Relaxed structures from a DFT study of the aqueous equilibrium [Sn(NH2OH)(H2O)4]²⁺ ⇌ [Sn(NH2OH)(OH)(H2O)2]⁺ + H2O + H⁺; ligand, in any protonation state: hydroxylamine

They can include metastable forms and fragments. Learned potentials proposed many of the starting structures.

A dissolved species (8 H, 1 N, 4 O and 1 Sn atoms, charge +1, singlet), relaxed in B3LYP-D4 in a continuum of water:
14
pbc="F F F"
Sn -0.842 -1.041 0.033
N 1.092 -0.009 -0.924
O 1.397 1.196 -0.256
H 1.913 -0.62 -0.856
H 0.952 0.212 -1.917
O -0.632 0.642 1.268
O 1.028 -1.759 1.52
O -1.797 0.63 -1.621
H 0.677 1.245 0.445
H -1.396 1.239 1.22
H 1.114 -1.183 2.299
H 0.903 -2.654 1.878
H -2.76 0.546 -1.721
H -1.649 1.556 -1.366

A dissolved species (6 H, 1 N, 3 O and 1 Sn atoms, charge +1, singlet), relaxed in B3LYP-D4 in a continuum of water:
11
pbc="F F F"
Sn -0.298 -1.404 -1.113
N -1.285 0.777 0.782
O -1.477 -0.579 0.525
H -0.801 0.913 1.682
H -2.193 1.264 0.826
O 0.008 0.613 -1.527
O 1.589 -1.232 0.335
H -0.706 1.191 0.007
H 0.828 0.825 -1.999
H 2.233 -1.957 0.261
H 2.101 -0.411 0.22

A dissolved species (4 H, 1 N, 2 O and 1 Sn atoms, charge +1, singlet), relaxed in B3LYP-D4 in a continuum of water:
8
pbc="F F F"
Sn 1.267 -0.93 -1.458
N -0.516 0.97 0.149
O 0.214 0.898 -1.036
H -0.423 0.072 0.679
H -1.513 1.138 -0.058
O 0.462 -1.503 0.334
H -0.17 1.746 0.734
H 0.679 -2.392 0.657

A dissolved species (8 H, 1 N, 4 O and 1 Sn atoms, charge +1, singlet), relaxed in B3LYP-D4 in a continuum of water:
14
pbc="F F F"
Sn 1.331 -0.404 -0.54
N -1.669 0.091 -0.35
O -0.731 -0.3 -1.305
H -1.157 0.263 0.561
H -2.377 -0.645 -0.213
O 0.476 -2.645 0.27
O 0.441 0.158 1.282
O 1.239 2.129 -1
H 0.742 1.028 1.589
H 2.106 2.553 -0.89
H 1.194 -3.228 0.567
H 0.655 2.59 -0.375
H -0.1 -2.544 1.048
H -2.15 0.953 -0.643

A dissolved species with 12 outer waters (32 H, 1 N, 16 O and 1 Sn atoms, charge +1, singlet), relaxed in B3LYP-D4 in a continuum of water:
50
pbc="F F F"
Sn 1.584 -0.569 0.79
N -1.371 0.22 0.481
O -0.33 -0.267 -0.321
H -0.938 0.601 1.357
H -2.017 -0.561 0.72
O 0.02 -2.254 2.101
O 0.679 0.68 2.231
O 2.15 1.428 -0.456
H 0.937 1.624 2.183
H 2.862 1.917 0.03
H 0.49 -3.128 2.073
H 1.394 2.062 -0.496
H 0.046 -1.923 3.03
H -1.875 0.977 -0.03
O 0.211 3.427 -0.616
H 0.477 3.539 -1.559
H -0.717 3.113 -0.68
O -0.625 0.81 -2.853
H -0.392 0.428 -1.974
H -1.008 0.05 -3.351
O 1.115 -4.178 -1.02
H 0.294 -3.655 -1.199
H 1.053 -4.957 -1.593
O -1.1 -2.607 -1.435
H -1.792 -2.849 -0.789
H -0.772 -1.744 -1.071
O -2.485 -2.368 1.049
H -1.63 -2.449 1.54
H -3.181 -2.595 1.683
O -1.682 -1.533 -3.919
H -1.583 -2.007 -3.058
H -2.638 -1.488 -4.074
O 0.159 -0.75 4.402
H -0.707 -0.513 4.764
H 0.339 -0.08 3.683
O 0.703 3.181 -3.335
H 1.63 3.02 -3.569
H 0.294 2.285 -3.28
O 3.837 2.818 1.178
H 3.02 3.211 1.565
H 4.32 3.563 0.789
O 1.29 3.479 1.932
H 0.868 3.617 1.054
H 0.949 4.178 2.51
O -2.268 2.279 -1.224
H -1.886 1.832 -2.016
H -3.129 2.636 -1.486
O 1.325 -4.587 1.666
H 1.248 -4.529 0.679
H 0.833 -5.384 1.914

A dissolved species with 12 outer waters (32 H, 1 N, 16 O and 1 Sn atoms, charge +1, singlet), relaxed in B3LYP-D4 in a continuum of water:
50
pbc="F F F"
Sn -1.61 -1.886 0.656
N 0.481 -0.799 0.283
O 0.614 0.292 1.174
H 1.259 -1.453 0.475
H 0.586 -0.428 -0.667
O -1.64 -0.397 2.165
O -0.086 -3.005 2.356
O -2.194 -0.069 -0.942
H -0.218 0.213 1.752
H -2.295 0.321 2.025
H -0.17 -2.509 3.206
H 0.86 -2.93 2.082
H -3.175 0.065 -0.882
H -1.806 0.804 -0.668
O 4.462 -0.901 1.254
H 4.017 -0.093 0.906
H 4.796 -0.649 2.128
O -1.448 1.963 -4.4
H -1.18 1.078 -4.042
H -2.414 1.985 -4.325
O -4.79 0.551 -0.38
H -4.414 1.06 0.377
H -5.278 -0.182 0.025
O 3.018 1.231 0.218
H 2.195 1.127 0.742
H 3.344 2.122 0.419
O -1.061 2.263 -0.107
H -0.729 2.729 -0.913
H -0.285 1.833 0.301
O 2.425 -2.753 1.277
H 3.189 -2.129 1.323
H 2.621 -3.383 0.546
O -3.269 1.856 1.514
H -3.514 2.555 2.139
H -2.532 2.219 0.972
O 1.681 1.14 -2.305
H 2.175 1.152 -1.457
H 1.174 1.981 -2.316
O -0.117 3.298 -2.444
H -0.655 2.937 -3.197
H 0.049 4.231 -2.646
O -0.531 -0.337 -3.199
H 0.289 0.077 -2.845
H -1.151 -0.338 -2.438
O -0.754 -1.377 4.481
H -0.054 -0.802 4.824
H -1.147 -0.882 3.712
O 2.813 -4.576 -0.775
H 3.659 -5.049 -0.736
H 2.812 -4.155 -1.649

A dissolved species with 12 outer waters (34 H, 1 N, 17 O and 1 Sn atoms, charge +1, singlet), relaxed in B3LYP-D4 in a continuum of water:
53
pbc="F F F"
Sn 0.821 -1.384 -0.33
N -2.151 -0.92 0.687
O -1.514 -1.494 -0.417
H -1.395 -0.556 1.323
H -2.707 -1.628 1.187
O 0.672 -3.429 1.415
O 0.357 -0.391 1.505
O 0.413 0.798 -1.354
H 0.585 0.55 1.451
H 1.203 1.364 -1.527
H -0.254 -3.701 1.63
H -0.177 1.374 -0.8
H 1.027 -3.031 2.237
H -2.773 -0.131 0.395
O 3.134 -0.07 0.265
H 3.612 0.046 -0.589
H 3.664 -0.667 0.848
O -0.036 4.179 -1.925
H -0.516 3.694 -1.216
H -0.064 5.111 -1.66
O -3.615 1.366 -0.126
H -4.383 1.707 0.355
H -3.854 1.384 -1.093
O 2.336 2.777 -1.638
H 2.475 2.822 -0.662
H 1.579 3.382 -1.819
O 4.229 -1.743 2.133
H 3.407 -1.727 2.681
H 4.913 -1.337 2.687
O 1.766 -1.695 3.323
H 1.22 -1.089 2.74
H 1.524 -1.499 4.24
O -3.91 1.342 -2.801
H -4.668 0.856 -3.158
H -3.132 0.731 -2.909
O 2.712 2.483 1.092
H 2.848 1.52 0.903
H 1.862 2.533 1.554
O -2.547 -3.945 -0.739
H -3.478 -3.851 -0.988
H -2.184 -3.019 -0.719
O -1.903 -4.3 1.893
H -2.439 -3.694 2.427
H -2.256 -4.215 0.972
O 3.972 0.61 -2.273
H 4.88 0.909 -2.434
H 3.438 1.432 -2.214
O -1.749 -0.289 -2.855
H -1.826 -0.774 -1.997
H -0.954 0.254 -2.691
O -1.16 2.519 0.016
H -2.089 2.176 0.03
H -0.913 2.662 0.943
